Computed values

Compound & Space group & Case & Functional & Remark & Result \\
\hline
PdNiZn5 & P4/mmm, #123 & - & rVV10 & - & density of states within about 0.4 eV of the Fermi level 0.353 states/eV per atom \\
W2MoVO8(010) & Cmm2, #35 & film 6.8 angstroms in thickness & GGA-PBEsol & - & surface energy 1.18 J/m2 \\
LaRh2CoGa4 & R-3m, #166 & neutral v_Rh defect, 32 atoms per supercell, pure elements as reference & HSE & doubtful: it includes the strain energy of another functional's geometry & formation energy 2.15 eV \\
YNi2Al2(100) & I4/mmm, #139 & film 3.9 angstroms in thickness & GGA-PBEsol & - & work function 4.13 eV \\